At the r²SCAN level, Ni3MgLi14N6 (P31m, trigonal) shows a ΔE_f of -0.41 eV/atom.

According to r2SCAN+rVV10, BiSe2 (C2/m, monoclinic) has a ΔE_f of -0.35 eV/atom.

At the r²SCAN level, PtCo2Sc (I4/mmm, tetragonal) shows a ΔE_f of -0.39 eV/atom.

According to HSEsol, ZnK2Sb2Te5 (P2_1/m, monoclinic) has a ΔE_f of -0.56 eV/atom.

According to r2SCAN+U, Cu2KO2 (Cmcm, orthorhombic) has a ΔE_f of -1.02 eV/atom.

At the r2SCAN+rVV10 level, CuCo3TaAs4 (Pm, monoclinic) shows a ΔE_f of -0.11 eV/atom.

At the r2SCAN+rVV10 level, TaSb7Se13 (R3m, rhombohedral) (spin-unpolarized) shows a ΔE_f of -0.27 eV/atom.

According to r²SCAN, black dioptase (CuSiO3) (R-3, rhombohedral) has a ΔE_f of -2.07 eV/atom.

According to r²SCAN, Ta6ScGe (Pmmn, orthorhombic) has a ΔE_f of -0.21 eV/atom.

According to r2SCAN+U, Mo2GaFeMg2O8 (Imm2, orthorhombic) has a ΔE_f of -2.27 eV/atom.

According to r²SCAN, Sr3Tm2Si5 (P21/m) has a ΔE_f of -0.64 eV/atom.

According to r2SCAN+rVV10, SnO (P2_1/c, monoclinic) has a ΔE_f of -1.40 eV/atom. In experiments on SnO (tetragonal, P4/nmm), the formation enthalpy is -286 kJ/mol.

According to r2SCAN+U, NbCoF6 (I4/m, tetragonal) has a ΔE_f of -2.90 eV/atom.

At the r2SCAN+rVV10 level, AuSb2 (Pnnm, orthorhombic) (spin-unpolarized) shows a ΔE_f of -0.03 eV/atom. As measured, AuSb2 (Pa-3) has a formation enthalpy of -19.5 kJ/mol (298 K).

According to r²SCAN, Rh40Be19Si21 (I4/m) has a ΔE_f of -0.83 eV/atom.

According to r2SCAN+rVV10, NiAs-type CoAs has a ΔE_f of -0.19 eV/atom. When CoAs (CoP type, Pnma) is measured, the formation enthalpy is -13.6 kcal/mol (298 K).